Calculations on N on O's site next to a vacancy of O in hexagonal La2O3 (P-3m1) (charge 0, at a 4-fold site of O and a 6-fold site of O, Cs symmetry) with HSE06 at r²SCAN's lattice yield an average N–La bond length over 3 bonds to the defect N of 2.338 angstrom.